DFT results

According to HSE06+D3(BJ)//r²SCAN+rVV10, a 2-atom Rh cluster on α-cristobalite SiO2(101) with 2.4 OSiMe3 and 2.4 OH per nm² (lowest form found, unreacted with the surface) (remark: the same calculation in r2SCAN+rVV10 missed its lab check; an atom lies within the surface; may include a change of the surface itself; rests on an intact structure that is metastable against reacting with the surface; the flat form isn't level) has a binding energy per atom relative to isolated adatoms (positive = bound) of 0.29 eV and a dissociation energy for loss of one atom as an isolated adatom of 0.58 eV.

According to r²SCAN+rVV10, Mo_3 on Cl-terminated Si(100)-(2×1), one Cl per dimer atom (lowest form found, including any reaction with the surface) (remark: this method missed its lab check; an atom lies within the surface; includes the cost of raising sunken adatoms to the surface; it reacts with the surface, and a lower structure may well be missing) has a binding energy per atom relative to isolated adatoms (positive = bound) of 1.32 eV.

According to RPBE, a 2-atom antimony nucleus on clean TiN(111) (Ti-terminated) (lowest form found, unreacted with the surface) (remark: the same calculation in r2SCAN+rVV10 missed its lab check; the program warned about an electronic state; the slab's magnetism may be an artefact) has a binding energy per atom relative to isolated adatoms (positive = bound) of 0.00 eV and a dissociation energy for loss of one atom as an isolated adatom of 0.00 eV.

At the RPBE level, Rh_4 on clean Ta-terminated θ-TaN(0001) (lowest form found, unreacted with the surface) (remark: the same calculation in r2SCAN+rVV10 missed its lab check; a larger cell may hold a lower, longer shape) shows a binding energy per atom relative to isolated adatoms (positive = bound) of -0.13 eV, a dissociation energy for loss of one atom as an isolated adatom of -0.19 eV, an E_f/atom, referenced to the bulk metal of -1.09 eV, a per-atom atomization energy of the supported cluster, to free atoms and the bare surface of 6.07 eV and a reaction energy for dissociation into adsorbed fragments of 2 and 2 atoms of -0.08 eV.

According to PBEsol, adsorbed Rh cluster of size n = 4 on Cu(100) (lowest form found, unreacted with the surface) (remark: the same calculation in r2SCAN+rVV10 missed its lab check; a larger cell may hold a lower, longer shape) has a binding energy per atom relative to isolated adatoms (positive = bound) of 0.67 eV, a dissociation energy for loss of one atom as an isolated adatom of 1.14 eV, an E_f/atom, referenced to the bulk metal of 1.14 eV, a per-atom atomization energy of the supported cluster, to free atoms and the bare surface of 5.54 eV and a reaction energy for dissociation into adsorbed fragments of 2 and 2 atoms of 1.35 eV.

According to PBEsol, a supported Ta_3 cluster on bare α-Al2O3(0001) (lowest form found, unreacted with the surface) (remark: the same calculation in r2SCAN+rVV10 missed its lab check) has a binding energy per atom relative to isolated adatoms (positive = bound) of 1.89 eV, a dissociation energy for loss of one atom as an isolated adatom of 3.45 eV, an E_f/atom, referenced to the bulk metal of 2.98 eV and a per-atom atomization energy of the supported cluster, to free atoms and the bare surface of 5.95 eV.

According to HSE06+D3(BJ)//r²SCAN+rVV10, 4-atom Pt nucleus on a substrate-free MoS2 monolayer with one S vacancy for every 16 top S sites (lowest form found, unreacted with the surface) (remark: the same calculation in r2SCAN+rVV10 missed its lab check; each separated part has a vacancy of its own) has a binding energy per atom relative to isolated adatoms (positive = bound) of -1.45 eV and a reaction energy for dissociation into adsorbed fragments of 2 and 2 atoms of -0.68 eV.

According to r²SCAN+rVV10, Rh 3-mer on monolayer hexagonal BN (lowest form found, unreacted with the surface) (remark: this method missed its lab check) has a binding energy per atom relative to isolated adatoms (positive = bound) of 1.39 eV, a dissociation energy for loss of one atom as an isolated adatom of 2.44 eV, an E_f/atom, referenced to the bulk metal of 3.40 eV and a per-atom atomization energy of the supported cluster, to free atoms and the bare surface of 2.39 eV.